First-principles data

Si: silicon with 1 B and 2 Sb added, and 2 Si removed, structure bfeb44 by PBEsol => relative energy (starting structure = 0) 0.66 eV